Relaxed structures from a DFT study of Be on B's site next to Si on B's site in BN (P63/mmc); at the measured lattice

They can include metastable forms, forms that only their symmetry keeps from distorting, and reference structures, such as a clean host or a free molecule. Many lattices were held, and may come from another functional. Learned potentials proposed many of the starting structures, and made any amorphous part.

A supercell with the defect (82 B, 1 Be, 84 N and 1 Si atoms, charge -1, net moment 1 μB), relaxed in HSE06:
168
Lattice="-8.764 6.5056 -6.661 -8.764 6.5056 6.661 8.764 6.5056 -6.661" pbc="T T T"
Be -1.226 12.381 -12.01
N 0.098 11.552 -11.788
N -1.243 13.913 -11.814
B -6.26 9.401 -8.294
B 1.248 9.402 -8.31
B 3.753 9.402 -8.348
N -5.008 10.123 -8.25
N -0.004 10.123 -8.265
N 2.501 10.124 -8.331
B -5.007 11.569 -8.282
B -0.004 11.57 -8.296
N -6.26 12.292 -8.313
N -3.756 12.29 -8.283
N -1.254 12.29 -8.281
B -6.261 13.738 -8.33
B -3.756 13.735 -8.324
B -1.254 13.734 -8.328
N -5.008 14.459 -8.335
N -2.506 14.459 -8.332
B -5.009 15.906 -8.34
N -6.261 16.629 -8.343
B -3.756 9.4 -8.191
B -1.255 9.401 -8.203
B -2.504 11.563 -8.249
N -2.506 10.117 -8.111
B 4.964 5.883 -5.253
N 3.721 5.12 -5.05
N 4.987 7.329 -5.146
B 6.27 8.05 -5.111
N -7.421 15.91 -5.052
B -8.651 16.646 -5.089
N -6.209 5.097 -5.003
N -3.729 5.101 -4.982
N -1.246 5.104 -4.984
N 1.238 5.11 -4.992
B -7.483 5.807 -5.046
B -4.98 5.824 -4.983
B -2.49 5.828 -4.976
B -0.002 5.832 -4.982
B 2.488 5.84 -5.012
N -7.499 7.276 -5.025
N -4.991 7.27 -4.973
N -2.494 7.272 -4.965
N 0 7.277 -4.975
N 2.495 7.289 -5.016
B -8.76 8.036 -5.048
B -6.255 7.987 -4.986
B -3.746 7.992 -4.963
B -1.247 7.997 -4.966
B 1.25 8.002 -4.989
B 3.749 8.026 -5.047
N -6.241 9.439 -4.973
N -3.741 9.435 -4.96
N -1.245 9.44 -4.964
N 1.249 9.447 -4.984
N -8.739 9.485 -4.986
N 3.748 9.471 -5.001
B -10.005 10.189 -4.993
B -7.488 10.174 -4.977
B -4.992 10.154 -4.969
B -2.494 10.159 -4.968
B 0.002 10.164 -4.976
B 2.498 10.174 -4.99
N -10.002 11.631 -4.982
N -7.48 11.613 -4.983
N -4.983 11.599 -4.979
N -2.49 11.603 -4.975
N 0.002 11.608 -4.984
B -8.735 12.326 -4.994
B -6.228 12.324 -4.988
B -3.736 12.323 -4.981
B -1.245 12.328 -4.985
N -8.718 13.756 -5.023
N -6.215 13.761 -5.003
N -3.73 13.768 -4.994
N -1.243 13.773 -4.996
B -9.967 14.48 -5.013
B -7.461 14.479 -5.026
B -4.973 14.492 -5.001
B -2.487 14.496 -4.995
N -9.883 15.892 -5.05
N -4.96 15.935 -5.003
B -6.202 16.662 -5.021
Si -11.228 16.834 -4.611
B -2.506 2.894 -1.688
B -0.001 2.894 -1.676
N -3.758 3.619 -1.683
N -1.253 3.618 -1.679
N 1.252 3.618 -1.66
B -6.263 5.065 -1.668
B -3.758 5.064 -1.669
B -1.254 5.063 -1.666
B 1.252 5.064 -1.657
N -7.514 5.786 -1.659
N -5.01 5.787 -1.666
N -2.505 5.787 -1.663
N -0.001 5.786 -1.664
B -7.515 7.232 -1.673
B -5.009 7.234 -1.666
B -2.505 7.234 -1.663
B -0.002 7.233 -1.667
N -8.766 7.954 -1.674
N -6.262 7.955 -1.67
N -3.757 7.956 -1.664
N -1.253 7.955 -1.67
N 1.251 7.955 -1.675
B -11.269 9.398 -1.677
B -8.766 9.399 -1.679
B -6.26 9.402 -1.677
B -3.755 9.404 -1.678
B -1.255 9.404 -1.678
B 1.25 9.402 -1.68
N -12.521 10.123 -1.673
N -10.018 10.123 -1.672
N -7.514 10.124 -1.677
N -5.009 10.125 -1.682
N -2.505 10.123 -1.699
N -0.001 10.124 -1.689
B -15.026 11.57 -1.676
B -12.522 11.569 -1.657
B -10.018 11.568 -1.658
B -7.513 11.57 -1.677
B -5.008 11.571 -1.701
B -2.507 11.57 -1.674
B -0.001 11.571 -1.686
N -13.773 12.292 -1.658
N -8.766 12.292 -1.659
N -6.263 12.293 -1.692
N -3.76 12.295 -1.729
N -1.251 12.294 -1.699
B -6.262 13.739 -1.687
B -3.758 13.738 -1.713
B -1.253 13.739 -1.694
N -7.515 14.461 -1.658
N -5.012 14.462 -1.704
N -2.506 14.462 -1.712
N -11.27 12.291 -1.638
B -13.773 13.738 -1.628
B -11.27 13.737 -1.598
B -8.766 13.738 -1.638
N -15.024 14.461 -1.649
N -12.521 14.459 -1.578
N -10.018 14.46 -1.587
N -2.62 11.693 1.122
N -2.51 2.99 1.646
N -6.299 9.441 1.64
B -3.758 3.69 1.663
N -6.268 5.109 1.668
N -3.757 5.13 1.68
B -7.516 5.828 1.668
B -5.017 5.828 1.668
B -2.495 5.846 1.688
N -7.52 7.271 1.659
N -5.029 7.261 1.662
N -2.494 7.286 1.703
B -8.764 7.994 1.659
B -6.274 7.995 1.656
B -3.78 7.978 1.712
N -11.249 9.435 1.666
N -8.771 9.44 1.656
B -12.49 10.161 1.668
B -10.011 10.165 1.667
B -7.532 10.17 1.651
B -5.059 10.168 1.663
N -3.862 9.392 1.778
N -7.512 5.788 4.97
B -7.513 7.233 4.985
N -8.764 7.956 4.966
